## Al3 As3 Bi1 In1 (space group P3m1)
PET-OMat-S (machine-learned potential) results
remark: without LO-TO splitting
highest Γ-point phonon frequency: 339 cm-1

## Mg1 Se2 Te3 Zn4 (space group R3m)
r²SCAN results
remark: without LO-TO splitting
highest Γ-point phonon frequency: 279 cm-1

## Al2 Lu1 Si2 (space group P-3m1), -0.8% (0001) biaxial strain
r²SCAN results
remark: without LO-TO splitting
highest Γ-point phonon frequency: 395 cm-1

## A15 V3Au, +2.4% (001) biaxial strain
r²SCAN results
remark: doubtful; without LO-TO splitting
highest Γ-point phonon frequency: 248 cm-1